Relaxed structures from a DFT study of Sc on Si's site at the Si core of the Lomer edge dislocation in SiC (F-43m)

They can include metastable forms and reference structures, such as a clean host or a free molecule. Learned potentials proposed many of the starting structures, and made any amorphous part.

The defect in the dipole's cell (C280ScSi279, charge -1), relaxed in r2SCAN:
560
Lattice="15.3561 -15.482 -1.5404 15.3562 15.482 1.5401 0 0 12.3218" pbc="T T T"
Si 15.306 -13.824 -0.002
C 13.91 -12.653 0
C 16.955 -12.728 0
Si 15.746 -9.396 0
Si 18.824 -9.442 0.001
Si 12.737 -9.318 0
Si 9.73 -9.205 0
C 20.437 -8.362 -0.002
C 14.274 -8.261 0
C 17.31 -8.3 0.003
C 8.189 -8.193 0
C 11.271 -8.206 0
Si 6.647 -5.158 0
Si 9.724 -5.156 -0.001
Si 12.73 -5.063 -0.001
Si 15.728 -4.985 0
Si 18.821 -4.952 0
Si 21.966 -4.885 0
Si 25.122 -4.882 0
C 8.186 -4.175 -0.001
C 5.171 -4.065 0.001
C 11.191 -4.048 -0.002
C 14.162 -3.901 0
C 17.215 -3.86 0
C 20.34 -3.793 0
C 26.746 -3.792 0
C 23.543 -3.695 0
Si 6.987 -1.056 0.018
Si 9.316 -1.007 -0.006
Si 4.143 -0.697 0.017
Si 12.192 -0.663 -0.001
Si 1.114 -0.586 -0.001
Si 15.251 -0.58 0
Si 18.357 -0.516 0
Si 28.726 -0.517 0
Si 21.551 -0.366 0
Si 25.534 -0.366 0
C 5.771 0.268 0.113
C 15.059 -14.91 1.54
Si 14.072 -11.565 1.54
Si 17.12 -11.635 1.539
C 18.756 -10.561 1.541
C 15.661 -10.489 1.541
C 12.677 -10.374 1.54
Si 8.189 -7.18 1.54
Si 11.272 -7.183 1.54
Si 14.285 -7.191 1.54
Si 17.322 -7.191 1.541
Si 20.438 -7.213 1.539
Si 23.545 -7.214 1.54
C 6.642 -6.176 1.54
C 9.736 -6.174 1.539
C 12.775 -6.112 1.539
C 15.785 -6.078 1.541
C 18.868 -6.078 1.54
C 21.989 -6.039 1.54
Si 8.19 -3.178 1.543
Si 5.237 -3.026 1.545
Si 11.117 -3.002 1.537
Si 14.037 -2.815 1.54
Si 17.096 -2.758 1.54
Si 20.256 -2.669 1.54
Si 26.829 -2.668 1.54
Si 23.543 -2.54 1.54
C 9.594 -2.033 1.534
C 12.444 -1.751 1.539
C 15.466 -1.669 1.54
C 18.561 -1.612 1.54
C 28.521 -1.614 1.54
C 21.771 -1.482 1.54
C 25.312 -1.482 1.54
Si 6.143 1.381 1.545
Si 10.145 1.447 1.535
Si 3.026 1.584 1.534
Si 13.333 1.601 1.539
Si 16.422 1.662 1.54
Si 19.442 1.757 1.54
Si 27.646 1.757 1.54
Si 22.256 2.084 1.54
Si 24.833 2.085 1.54
C 8.252 2.416 1.527
C 4.747 2.65 1.544
C 11.613 2.66 1.54
C 14.772 2.758 1.54
C 17.821 2.829 1.54
C 20.704 3.048 1.54
C 26.385 3.049 1.54
C 23.544 3.322 1.54
Si 6.631 5.923 1.531
Si 9.777 5.962 1.547
Si 12.915 6.046 1.543
Si 15.99 6.086 1.541
Si 18.997 6.164 1.54
Si 22.005 6.276 1.54
C 8.194 7.107 1.54
C 11.316 7.144 1.548
C 14.426 7.181 1.542
C 17.459 7.217 1.541
C 20.463 7.275 1.54
Si 18.991 10.408 1.541
Si 12.912 10.535 1.541
Si 15.996 10.491 1.541
C 14.512 11.62 1.541
C 17.556 11.567 1.542
C 6.769 -2.077 1.557
C 3.897 -1.789 1.552
Si 15.311 -13.824 3.081
C 13.913 -12.653 3.081
C 16.964 -12.728 3.081
Si 15.746 -9.396 3.08
Si 18.825 -9.446 3.08
Si 12.738 -9.318 3.08
Si 9.73 -9.206 3.08
C 20.434 -8.36 3.08
C 14.275 -8.261 3.08
C 17.312 -8.303 3.08
C 8.189 -8.194 3.08
C 11.271 -8.206 3.08
Si 6.65 -5.161 3.081
Si 9.729 -5.16 3.082
Si 12.731 -5.064 3.079
Si 15.729 -4.985 3.08
Si 18.822 -4.952 3.08
Si 21.966 -4.885 3.08
Si 25.121 -4.882 3.08
C 8.192 -4.181 3.083
C 5.173 -4.069 3.084
C 11.194 -4.05 3.078
C 14.163 -3.901 3.08
C 17.216 -3.86 3.08
C 20.34 -3.793 3.08
C 26.746 -3.792 3.081
C 23.542 -3.695 3.08
Si 7.027 -1.047 3.084
Si 9.33 -1.028 3.079
Si 4.159 -0.696 3.081
Si 12.194 -0.67 3.08
Si 1.117 -0.59 3.08
Si 15.25 -0.581 3.08
Si 18.356 -0.516 3.081
Si 28.729 -0.518 3.08
Si 21.551 -0.366 3.081
Si 25.535 -0.366 3.08
C 5.879 0.362 3.105
C 10.481 0.382 3.079
C 2.787 0.505 3.081
C 13.58 0.517 3.08
C 16.667 0.576 3.081
C 19.763 0.672 3.081
C 27.322 0.672 3.081
C 22.725 1.067 3.081
C 24.362 1.068 3.081
Si 8.2 3.568 3.072
Si 4.9 3.754 3.078
Si 11.475 3.764 3.08
Si 14.613 3.851 3.08
Si 17.661 3.918 3.08
Si 20.611 4.1 3.08
Si 26.479 4.1 3.08
Si 23.545 4.288 3.08
C 6.599 4.77 3.077
C 9.79 4.789 3.082
C 12.979 4.924 3.081
C 16.072 4.993 3.081
C 19.057 5.108 3.08
C 22.015 5.27 3.08
C 25.075 5.27 3.08
Si 11.304 8.284 3.084
Si 14.408 8.29 3.082
Si 17.444 8.285 3.081
Si 20.46 8.297 3.081
C 9.744 9.445 3.081
C 12.868 9.411 3.083
C 15.942 9.397 3.082
C 18.952 9.36 3.081
Si 17.675 12.646 3.087
Si 14.63 12.722 3.081
C 16.254 13.804 3.081
C 15.059 -14.91 4.621
Si 14.072 -11.565 4.621
Si 17.12 -11.635 4.622
C 18.756 -10.561 4.619
C 15.661 -10.489 4.62
C 12.677 -10.373 4.621
Si 8.19 -7.181 4.621
Si 11.274 -7.185 4.621
Si 14.285 -7.192 4.621
Si 17.323 -7.191 4.62
Si 20.438 -7.213 4.622
Si 23.545 -7.214 4.621
C 6.643 -6.178 4.621
C 9.739 -6.178 4.621
C 12.776 -6.112 4.621
C 15.786 -6.078 4.62
C 18.869 -6.078 4.621
C 21.989 -6.04 4.621
Si 8.188 -3.175 4.621
Si 5.245 -3.024 4.621
Si 11.12 -3.007 4.621
Si 14.038 -2.816 4.621
Si 17.096 -2.759 4.621
Si 20.256 -2.669 4.621
Si 26.829 -2.668 4.621
Si 23.543 -2.54 4.621
C 6.767 -2.059 4.621
C 9.599 -2.041 4.621
C 3.917 -1.774 4.621
C 12.445 -1.753 4.621
C 15.466 -1.669 4.621
C 18.56 -1.612 4.621
C 28.523 -1.614 4.621
C 21.771 -1.482 4.621
C 25.313 -1.482 4.621
Si 6.224 1.427 4.621
Si 10.142 1.438 4.621
Si 3.042 1.589 4.621
Si 13.329 1.6 4.621
Si 16.419 1.662 4.621
Si 19.44 1.758 4.621
Si 27.648 1.757 4.621
Si 22.256 2.085 4.621
Si 24.833 2.085 4.621
C 8.198 2.407 4.621
C 4.773 2.652 4.621
C 11.602 2.658 4.621
C 14.767 2.758 4.621
C 17.818 2.829 4.621
C 20.703 3.047 4.621
C 26.386 3.049 4.621
C 23.545 3.322 4.621
Si 6.625 5.931 4.621
Si 9.76 5.944 4.621
Si 12.907 6.041 4.621
Si 15.986 6.085 4.62
Si 18.996 6.163 4.62
Si 22.004 6.276 4.62
C 8.189 7.105 4.621
C 11.305 7.133 4.621
C 14.42 7.177 4.621
C 17.456 7.215 4.62
C 20.463 7.274 4.62
Si 18.991 10.405 4.622
Si 12.912 10.536 4.621
Si 15.994 10.488 4.623
C 14.513 11.62 4.621
C 17.555 11.562 4.625
C 5.879 0.362 6.136
Si 15.306 -13.824 6.163
C 13.91 -12.653 6.161
C 16.955 -12.728 6.161
Si 15.746 -9.396 6.161
Si 18.824 -9.442 6.16
Si 12.738 -9.318 6.161
Si 9.73 -9.206 6.161
C 20.437 -8.362 6.163
C 14.274 -8.261 6.161
C 17.31 -8.3 6.158
C 8.19 -8.194 6.161
C 11.271 -8.206 6.162
Si 6.65 -5.162 6.16
Si 9.729 -5.161 6.16
Si 12.732 -5.064 6.162
Si 15.73 -4.986 6.161
Si 18.821 -4.952 6.161
Si 21.967 -4.885 6.161
Si 25.122 -4.883 6.16
C 8.192 -4.182 6.158
C 5.173 -4.069 6.157
C 11.194 -4.05 6.163
C 14.163 -3.902 6.161
C 17.216 -3.86 6.161
C 20.34 -3.793 6.161
C 26.746 -3.792 6.16
C 23.543 -3.695 6.161
Si 7.027 -1.047 6.158
Si 9.33 -1.028 6.163
Si 4.159 -0.696 6.16
Si 12.195 -0.67 6.162
Si 1.117 -0.59 6.162
Si 15.25 -0.581 6.161
Si 18.356 -0.516 6.161
Si 28.729 -0.518 6.161
Si 21.551 -0.366 6.161
Si 25.535 -0.366 6.161
C 10.481 0.382 6.162
C 2.786 0.505 6.161
C 13.58 0.517 6.161
C 16.667 0.576 6.161
C 19.763 0.672 6.161
C 27.322 0.672 6.161
C 22.725 1.067 6.161
C 24.362 1.068 6.161
Si 8.2 3.568 6.17
Si 4.9 3.754 6.163
Si 11.475 3.764 6.162
Si 14.613 3.851 6.161
Si 17.661 3.918 6.161
Si 20.612 4.1 6.161
Si 26.479 4.101 6.161
Si 23.545 4.288 6.161
C 6.599 4.77 6.165
C 9.79 4.789 6.16
C 12.979 4.924 6.161
C 16.072 4.993 6.161
C 19.057 5.108 6.161
C 22.016 5.27 6.161
C 25.075 5.27 6.161
Si 11.304 8.284 6.158
Si 14.407 8.289 6.16
Si 17.443 8.283 6.161
Si 20.46 8.295 6.161
C 9.744 9.445 6.16
C 12.867 9.411 6.159
C 15.941 9.394 6.16
C 18.952 9.357 6.161
Si 17.681 12.65 6.161
Si 14.632 12.721 6.161
C 16.259 13.806 6.161
C 15.049 -14.912 7.701
Si 14.07 -11.565 7.702
Si 17.116 -11.637 7.706
C 15.658 -10.488 7.701
C 18.749 -10.549 7.691
C 12.675 -10.373 7.701
Si 8.189 -7.18 7.702
Si 11.273 -7.184 7.702
Si 14.285 -7.192 7.702
Si 17.323 -7.193 7.701
Si 20.438 -7.214 7.703
Si 23.548 -7.214 7.702
C 6.642 -6.176 7.702
C 9.736 -6.174 7.702
C 12.775 -6.112 7.702
C 15.786 -6.079 7.701
C 18.869 -6.078 7.701
C 21.991 -6.04 7.701
Si 8.191 -3.178 7.698
Si 5.237 -3.026 7.697
Si 11.117 -3.002 7.705
Si 14.037 -2.815 7.702
Si 17.096 -2.758 7.701
Si 20.256 -2.669 7.701
Si 26.829 -2.668 7.701
Si 23.543 -2.54 7.701
C 6.769 -2.078 7.685
C 9.594 -2.034 7.708
C 3.897 -1.789 7.69
C 12.444 -1.751 7.702
C 15.466 -1.669 7.701
C 18.561 -1.612 7.701
C 28.521 -1.615 7.701
C 21.771 -1.482 7.701
C 25.313 -1.482 7.701
Si 6.143 1.381 7.696
Si 10.145 1.447 7.706
Si 3.026 1.584 7.708
Si 13.334 1.601 7.703
Si 16.422 1.662 7.702
Si 19.442 1.757 7.701
Si 27.646 1.757 7.702
Si 22.256 2.085 7.701
Si 24.833 2.085 7.701
C 8.252 2.416 7.714
C 4.747 2.65 7.697
C 11.613 2.66 7.702
C 14.772 2.758 7.701
C 17.821 2.829 7.701
C 20.704 3.048 7.701
C 26.385 3.049 7.701
C 23.544 3.322 7.701
Si 6.631 5.923 7.711
Si 9.777 5.961 7.694
Si 12.914 6.045 7.699
Si 15.989 6.086 7.701
Si 18.997 6.163 7.701
Si 22.005 6.276 7.701
C 8.194 7.107 7.701
C 11.316 7.144 7.694
C 14.425 7.18 7.7
C 17.458 7.216 7.701
C 20.464 7.275 7.701
Si 18.991 10.405 7.699
Si 12.912 10.534 7.7
Si 15.995 10.487 7.699
C 14.512 11.619 7.7
C 17.555 11.562 7.697
C 5.77 0.268 9.129
Si 15.302 -13.822 9.241
C 13.902 -12.654 9.241
C 16.937 -12.737 9.241
Si 15.745 -9.396 9.241
Si 18.826 -9.447 9.241
Si 12.737 -9.318 9.242
Si 9.73 -9.205 9.242
C 20.437 -8.362 9.241
C 14.274 -8.261 9.242
C 17.311 -8.303 9.241
C 8.189 -8.193 9.242
C 11.27 -8.205 9.242
Si 6.647 -5.158 9.242
Si 9.725 -5.156 9.243
Si 12.73 -5.063 9.242
Si 15.729 -4.986 9.242
Si 18.821 -4.952 9.241
Si 21.967 -4.885 9.241
Si 25.122 -4.882 9.241
C 8.187 -4.175 9.243
C 5.171 -4.065 9.241
C 11.191 -4.048 9.244
C 14.162 -3.901 9.242
C 17.215 -3.86 9.241
C 20.34 -3.793 9.241
C 26.746 -3.792 9.241
C 23.543 -3.695 9.241
Si 6.987 -1.056 9.223
Si 9.316 -1.007 9.247
Si 4.143 -0.697 9.225
Si 12.192 -0.663 9.243
Si 1.113 -0.586 9.242
Si 15.251 -0.58 9.241
Si 18.357 -0.516 9.241
Si 28.726 -0.517 9.241
Si 21.551 -0.366 9.241
Si 25.535 -0.366 9.241
C 10.489 0.391 9.247
C 2.764 0.5 9.242
C 13.586 0.518 9.242
C 16.671 0.575 9.241
C 19.765 0.671 9.241
C 27.318 0.671 9.241
C 22.725 1.067 9.241
C 24.361 1.068 9.241
Si 11.504 3.772 9.242
Si 14.625 3.852 9.242
Si 17.666 3.918 9.242
Si 20.613 4.1 9.242
Si 26.478 4.101 9.242
Si 23.545 4.288 9.242
C 9.835 4.829 9.225
C 12.998 4.933 9.239
C 16.08 4.995 9.241
C 19.06 5.108 9.241
C 22.017 5.27 9.242
C 25.074 5.271 9.242
Si 11.306 8.284 9.239
Si 14.41 8.29 9.241
Si 17.445 8.285 9.241
Si 20.46 8.297 9.241
C 9.746 9.446 9.241
C 12.869 9.411 9.24
C 15.943 9.397 9.241
C 18.953 9.361 9.241
Si 17.675 12.646 9.235
Si 14.63 12.721 9.241
C 16.253 13.804 9.241
Si 8.302 3.591 9.254
Si 4.88 3.74 9.259
C 6.618 4.755 9.253
C 15.049 -14.912 10.782
Si 14.07 -11.565 10.781
Si 17.116 -11.637 10.777
C 15.658 -10.488 10.782
C 18.749 -10.549 10.792
C 12.675 -10.373 10.782
Si 8.188 -7.179 10.782
Si 11.272 -7.183 10.782
Si 14.285 -7.192 10.782
Si 17.323 -7.193 10.782
Si 20.438 -7.214 10.78
Si 23.548 -7.214 10.781
C 6.641 -6.175 10.782
C 9.735 -6.174 10.782
C 12.775 -6.112 10.782
C 15.786 -6.079 10.782
C 18.868 -6.078 10.781
C 21.99 -6.04 10.781
Si 8.179 -3.166 10.782
Si 5.231 -3.019 10.782
Si 11.111 -2.998 10.782
Si 14.035 -2.814 10.782
Si 17.095 -2.758 10.782
Si 20.256 -2.669 10.781
Si 26.829 -2.668 10.782
Si 23.543 -2.54 10.781
C 6.754 -2.058 10.782
C 9.586 -2.029 10.782
C 3.902 -1.774 10.782
C 12.441 -1.75 10.782
C 15.465 -1.668 10.782
C 18.56 -1.612 10.782
C 28.519 -1.615 10.782
C 21.771 -1.482 10.781
C 25.312 -1.482 10.782
Sc 6.448 1.468 10.782
Si 10.194 1.503 10.782
Si 3.041 1.6 10.782
Si 13.354 1.61 10.782
Si 16.43 1.663 10.782
Si 19.445 1.757 10.782
Si 27.643 1.757 10.782
Si 22.257 2.085 10.782
Si 24.832 2.085 10.782
C 8.531 2.516 10.782
C 4.648 2.688 10.782
C 11.678 2.666 10.782
C 14.793 2.759 10.782
C 17.828 2.829 10.782
C 20.706 3.048 10.782
C 26.382 3.049 10.782
C 23.544 3.322 10.782
Si 6.634 5.923 10.782
Si 9.783 5.962 10.782
Si 12.92 6.046 10.782
Si 15.992 6.086 10.782
Si 18.999 6.164 10.782
Si 22.005 6.277 10.782
C 8.198 7.108 10.782
C 11.32 7.144 10.782
C 14.429 7.182 10.782
C 17.46 7.218 10.782
C 20.464 7.276 10.782
Si 18.991 10.408 10.781
Si 12.912 10.535 10.782
Si 15.996 10.49 10.782
C 14.512 11.62 10.782
C 17.556 11.567 10.781
C 10.489 0.391 12.316
C 2.764 0.501 12.322
C 13.586 0.518 12.321
C 16.671 0.575 12.322
C 19.765 0.671 12.322
C 27.318 0.671 12.322
C 22.725 1.067 12.322
C 24.361 1.068 12.322
Si 8.302 3.591 12.309
Si 4.88 3.74 12.304
Si 11.504 3.772 12.321
Si 14.625 3.852 12.321
Si 17.666 3.918 12.322
Si 20.613 4.1 12.322
Si 26.478 4.101 12.322
Si 23.545 4.288 12.322
C 6.618 4.755 12.311
C 9.835 4.83 12.338
C 12.998 4.933 12.324
C 16.08 4.995 12.323
C 19.06 5.109 12.322
C 22.016 5.27 12.322
C 25.074 5.271 12.322
Si 11.306 8.284 12.324
Si 14.411 8.291 12.323
Si 17.445 8.286 12.322
Si 20.46 8.298 12.322
C 9.746 9.446 12.322
C 12.869 9.411 12.323
C 15.943 9.398 12.322
C 18.953 9.361 12.322
Si 14.63 12.722 12.322
Si 17.679 12.654 12.322
C 16.251 13.804 12.322
